Relaxed structures from a DFT study of Ge on Sb's site in BiSbTe3 (P2/m)

They can include metastable forms and reference structures, such as a clean host or a free molecule. Learned potentials proposed many of the starting structures, and made any amorphous part.

A periodic cell (Bi10GeSb9Te30, charge -1), relaxed in r2SCAN+rVV10:
50
Lattice="-7.5259 8.6777 0.0044 5.0161 4.3389 10.3884 2.5098 8.6777 -10.3928" pbc="T T T"
Sb 1.268 10.867 -8.393
Bi -2.52 13.042 -8.362
Te 0.099 8.659 -6.709
Te 0.098 13.013 -6.722
Te 3.727 10.854 -6.63
Te -3.81 15.186 -6.642
Te -1.205 6.512 -3.763
Te -1.217 15.172 -3.766
Te -1.127 10.832 -3.702
Te -5.093 13.04 -3.682
Te 2.378 8.758 -3.645
Te 2.377 12.951 -3.635
Sb 1.262 6.534 -2.01
Bi -2.463 8.685 -2.035
Sb -6.289 10.84 -1.998
Ge 1.24 10.819 -2.009
Bi -2.466 12.973 -2.047
Bi 4.985 12.985 -2.042
Sb 1.243 15.125 -2.012
Bi -2.53 17.343 -2.043
Te 0.003 4.341 -0.002
Te -3.765 6.509 0
Te 0.013 8.7 -0.005
Te -3.761 10.848 0.001
Te 3.744 10.847 -0.017
Te 0.019 12.998 0.008
Te -3.762 15.182 -0.001
Te 3.769 15.182 -0.013
Te -0.002 17.353 -0.004
Sb -1.218 6.55 1.949
Sb 6.253 10.839 1.949
Bi 2.509 4.355 2.032
Bi -5.037 8.685 2.03
Bi 2.526 8.685 2.022
Sb -1.222 10.85 1.975
Bi 2.511 13.024 2.027
Sb -1.209 15.162 1.951
Te 1.221 6.521 3.745
Te -2.408 8.664 3.673
Te 5.125 8.667 3.669
Te -2.405 12.998 3.676
Te 1.213 15.184 3.741
Te 1.223 10.848 3.754
Te 3.791 6.504 6.63
Te -3.734 10.834 6.629
Te -0.091 8.677 6.711
Te -0.086 13.035 6.712
Bi 2.52 8.668 8.355
Sb -1.273 10.836 8.396
Te -2.508 13.02 10.377

A periodic cell (Bi20GeSb19Te60, charge -1), relaxed in r2SCAN+rVV10:
100
Lattice="10.0357 4.3389 -10.3972 -2.5098 13.0166 10.3928 12.5419 4.3389 10.384" pbc="T T T"
Te 7.595 4.34 -6.71
Te 11.219 6.504 -6.642
Te 13.85 6.499 -3.77
Te 9.928 4.403 -3.651
Te 6.416 6.502 -3.719
Te 9.93 8.6 -3.653
Bi 5.07 4.364 -2.044
Ge 8.761 6.504 -2.041
Sb 16.283 6.502 -2.004
Bi 12.513 8.657 -2.041
Sb 8.778 10.789 -2.008
Te 3.767 2.173 -0.002
Te 7.541 4.364 0.005
Te 3.765 6.505 0.002
Te 11.268 6.504 -0.001
Te 7.54 8.651 -0.001
Te 15.05 8.675 -0.015
Te 11.29 10.845 -0.012
Te 7.529 13.016 -0.008
Sb 13.774 6.505 1.939
Sb 6.302 10.809 1.942
Bi 2.501 4.334 2.033
Bi 10.024 4.344 2.022
Sb 6.293 6.511 1.983
Bi 2.5 8.673 2.032
Bi 10.026 8.675 2.019
Bi 17.536 8.66 2.023
Sb 21.331 10.832 1.979
Sb 13.813 10.85 1.992
Bi 10.021 13.019 2.031
Bi 17.549 13.012 2.015
Sb 6.283 15.164 1.991
Sb 13.809 15.206 1.983
Bi 10.036 17.358 2.023
Te 5.089 4.342 3.683
Te 16.233 6.508 3.737
Te 5.089 8.683 3.683
Te 12.616 8.677 3.675
Te 8.709 10.848 3.741
Te 16.241 10.851 3.744
Te 5.091 13.012 3.672
Te 12.612 13.018 3.682
Te 20.138 13.013 3.675
Te 8.712 15.19 3.749
Te 16.239 15.186 3.744
Te 12.616 17.36 3.673
Te 1.188 6.507 3.76
Te 8.716 6.516 3.756
Te 3.817 6.491 6.633
Te 11.361 6.504 6.628
Te 3.832 10.849 6.632
Te 11.358 10.842 6.628
Te 3.837 15.195 6.627
Te 11.346 15.188 6.63
Te 18.887 15.165 6.621
Te 7.453 4.328 6.697
Te -0.069 8.656 6.701
Te 7.455 8.676 6.699
Te 15.002 8.679 6.695
Te 7.457 13.028 6.699
Te 14.996 13.008 6.695
Te 14.983 17.345 6.691
Bi 10.047 13.023 8.349
Bi 17.609 12.987 8.344
Bi 10.05 4.334 8.353
Sb 6.246 6.503 8.391
Sb 13.796 6.508 8.388
Bi 2.519 8.672 8.352
Bi 10.046 8.675 8.356
Sb -1.263 10.833 8.392
Sb 13.794 10.842 8.382
Sb 6.264 10.858 8.391
Bi 2.527 13.026 8.358
Sb 6.264 15.239 8.379
Sb 13.784 15.179 8.382
Bi 17.575 17.34 8.351
Bi 10.009 17.371 8.35
Te 8.779 6.504 10.377
Te 5.019 8.678 10.381
Te 12.546 8.676 10.381
Te 1.256 10.848 10.384
Te 8.782 10.847 10.385
Te 5.018 13.017 10.394
Te 12.544 13.015 10.385
Te 8.78 15.186 10.391
Te 16.304 15.179 10.377
Te 12.539 17.349 10.381
Te 16.304 19.52 10.371
Sb 3.796 15.223 12.34
Sb 11.305 10.844 12.38
Bi 7.512 13.019 12.419
Sb 11.303 15.192 12.377
Bi 15.041 17.353 12.412
Te 10.105 13.018 14.074
Te 6.2 15.191 14.141
Te 13.732 15.19 14.143
Te 10.107 17.362 14.072
Te 8.846 15.172 17.017
Te 12.48 17.353 17.084
Te 10.037 17.355 20.765

A periodic cell (Bi10GeSb9Te30, charge -1), relaxed in HSE06:
50
Lattice="-7.5259 8.6777 0.0044 5.0161 4.3389 10.3884 2.5098 8.6777 -10.3928" pbc="T T T"
Sb 1.267 10.879 -8.402
Bi -2.524 13.049 -8.37
Te 0.093 13.008 -6.751
Te 0.097 8.669 -6.746
Te 3.713 10.859 -6.672
Te -3.815 15.193 -6.675
Te -1.196 6.512 -3.724
Te -1.133 10.831 -3.679
Te -1.204 15.166 -3.727
Te 2.392 8.734 -3.621
Te -5.092 13.034 -3.645
Te 2.388 12.96 -3.613
Sb 1.26 6.53 -2.006
Bi -2.451 8.685 -2.021
Sb -6.29 10.83 -1.99
Ge 1.238 10.814 -2.012
Bi -2.458 12.966 -2.033
Bi 4.99 12.981 -2.026
Sb 1.238 15.115 -2.008
Bi -2.527 17.341 -2.029
Te 0.002 4.339 0
Te -3.766 6.507 0.003
Te 3.761 6.506 -0.004
Te 0.008 8.692 0.005
Te -3.76 10.846 0
Te 3.754 10.848 -0.007
Te 0.015 13.005 0.014
Te 3.768 15.182 -0.011
Te 0 17.355 0
Sb -1.213 6.557 1.941
Sb 6.256 10.846 1.94
Sb -1.203 15.168 1.941
Bi 2.503 4.358 2.017
Bi -5.045 8.686 2.019
Bi 2.521 8.688 2.013
Sb -1.222 10.856 1.969
Bi 2.506 13.027 2.017
Te -2.412 8.67 3.636
Te 5.118 8.677 3.632
Te -2.411 13.006 3.641
Te 1.212 6.522 3.708
Te 1.208 10.853 3.716
Te 1.2 15.189 3.708
Te 3.807 6.498 6.667
Te -0.088 8.673 6.741
Te -3.723 10.831 6.666
Te -0.086 13.026 6.748
Bi 2.526 8.663 8.367
Sb -1.276 10.827 8.404
Te -2.5 13.019 10.378

A periodic cell (Bi10GeSb9Te30, net moment 1 μB), relaxed in HSE06:
50
Lattice="-7.5259 8.6777 0.0044 5.0161 4.3389 10.3884 2.5098 8.6777 -10.3928" pbc="T T T"
Sb 1.267 10.884 -8.397
Bi -2.529 13.041 -8.366
Te 0.098 8.668 -6.738
Te 3.71 10.847 -6.665
Te 0.097 13.006 -6.738
Te -3.821 15.185 -6.666
Te -1.187 6.512 -3.751
Te 2.399 8.731 -3.656
Te -1.107 10.832 -3.695
Te -5.081 13.029 -3.672
Te -1.198 15.168 -3.747
Te 2.386 12.935 -3.633
Ge 1.252 10.79 -2.057
Sb 1.264 6.515 -2.033
Bi -2.445 8.678 -2.035
Sb -6.283 10.822 -2.007
Bi -2.448 12.966 -2.039
Bi 5.006 12.976 -2.038
Sb 1.243 15.103 -2.025
Bi -2.512 17.34 -2.043
Te 0.005 4.336 -0.011
Te -3.758 6.506 -0.006
Te 0.012 8.687 0
Te -3.756 10.839 -0.007
Te 3.756 10.839 -0.01
Te 0.018 13.002 0.012
Te -3.76 15.177 -0.006
Te 3.771 15.179 -0.02
Te 0.004 17.351 -0.012
Sb -1.212 6.559 1.941
Sb 6.252 10.848 1.942
Sb -1.205 15.162 1.941
Bi 2.504 4.351 2.02
Bi -5.042 8.679 2.022
Bi 2.521 8.681 2.028
Sb -1.222 10.851 1.971
Bi 2.502 13.021 2.022
Te -2.409 8.662 3.647
Te 5.12 8.673 3.641
Te -2.408 13 3.647
Te 1.207 6.503 3.723
Te 1.209 10.842 3.729
Te 1.203 15.18 3.717
Te 3.811 6.498 6.642
Te -3.712 10.831 6.646
Te -0.084 8.662 6.717
Te -0.076 13.027 6.724
Bi 2.53 8.656 8.348
Sb -1.266 10.82 8.385
Te -2.497 13.01 10.368

A periodic cell (Bi10GeSb9Te30, charge -1), relaxed in DD-RSH-CAM:
50
Lattice="-7.5259 8.6777 0.0044 5.0161 4.3389 10.3884 2.5098 8.6777 -10.3928" pbc="T T T"
Sb 1.269 10.875 -8.398
Bi -2.522 13.047 -8.359
Te 0.1 8.666 -6.719
Te 0.096 13.009 -6.725
Te 3.718 10.859 -6.637
Te -3.812 15.192 -6.643
Te -1.201 6.512 -3.758
Te -1.211 15.167 -3.762
Te -1.131 10.831 -3.708
Te -5.094 13.037 -3.673
Te 2.385 8.742 -3.646
Te 2.383 12.958 -3.637
Sb 1.257 6.531 -2.009
Bi -2.454 8.684 -2.03
Sb -6.291 10.834 -1.994
Ge 1.236 10.817 -2.018
Bi -2.46 12.969 -2.043
Bi 4.99 12.982 -2.036
Sb 1.235 15.119 -2.011
Bi -2.527 17.341 -2.038
Te 0.002 4.339 -0.001
Te -3.766 6.507 0.002
Te 3.762 6.506 -0.005
Te 0.011 8.696 0.003
Te -3.761 10.847 0
Te 3.749 10.847 -0.01
Te 0.018 13.001 0.012
Te 3.767 15.183 -0.011
Te 0 17.354 -0.001
Sb -1.211 6.553 1.944
Sb 6.257 10.843 1.943
Sb -1.201 15.165 1.944
Bi 2.504 4.358 2.028
Bi -5.042 8.685 2.03
Bi 2.522 8.687 2.024
Sb -1.221 10.853 1.973
Bi 2.507 13.027 2.027
Te 1.216 6.523 3.741
Te -2.409 8.667 3.663
Te 5.122 8.673 3.66
Te -2.407 13.003 3.668
Te 1.205 15.189 3.741
Te 1.213 10.852 3.75
Te 3.801 6.5 6.634
Te -3.727 10.831 6.631
Te -0.091 8.675 6.715
Te -0.088 13.028 6.722
Bi 2.524 8.665 8.356
Sb -1.278 10.83 8.4
Te -2.501 13.019 10.378

A periodic cell (Bi10GeSb9Te30, net moment 1 μB), relaxed in DD-RSH-CAM:
50
Lattice="-7.5259 8.6777 0.0044 5.0161 4.3389 10.3884 2.5098 8.6777 -10.3928" pbc="T T T"
Sb 1.269 10.88 -8.392
Bi -2.527 13.04 -8.356
Te 0.099 8.664 -6.714
Te 0.097 13.007 -6.716
Te 3.716 10.847 -6.633
Te -3.818 15.184 -6.637
Te -1.194 6.511 -3.783
Te -1.205 15.169 -3.779
Te 2.395 8.738 -3.677
Te -1.108 10.833 -3.722
Te 2.384 12.935 -3.656
Te -5.081 13.03 -3.697
Ge 1.25 10.794 -2.062
Bi -2.513 17.34 -2.052
Sb 1.262 6.516 -2.036
Bi -2.448 8.676 -2.044
Sb -6.284 10.825 -2.012
Bi -2.451 12.969 -2.048
Bi 5.006 12.977 -2.048
Sb 1.241 15.107 -2.029
Te 0.005 4.336 -0.012
Te -3.758 6.505 -0.006
Te 0.015 8.69 -0.002
Te -3.756 10.839 -0.007
Te 3.751 10.839 -0.012
Te 0.02 12.999 0.01
Te -3.759 15.177 -0.007
Te 3.77 15.18 -0.02
Te 0.005 17.35 -0.012
Sb -1.21 6.555 1.945
Sb 6.254 10.845 1.945
Sb -1.203 15.16 1.945
Bi 2.505 4.351 2.03
Bi -5.04 8.679 2.033
Bi 2.522 8.68 2.038
Sb -1.22 10.847 1.976
Bi 2.503 13.02 2.032
Te -2.408 8.659 3.672
Te 5.123 8.668 3.667
Te -2.406 12.998 3.672
Te 1.207 15.18 3.748
Te 1.213 6.503 3.754
Te 1.215 10.84 3.761
Te 3.805 6.5 6.611
Te -3.717 10.831 6.614
Te -0.084 8.665 6.692
Te -0.076 13.029 6.699
Bi 2.529 8.657 8.338
Sb -1.267 10.823 8.38
Te -2.497 13.01 10.368
